First-principles data

Task: estimate the r²SCAN+rVV10 result for Cs₂HgF (space group #12).
Answer: Bader volume averaged over Cs sites 42.0 Å³, Bader volume averaged over Hg sites 47.7 Å³ and Bader volume averaged over F sites 19.2 Å³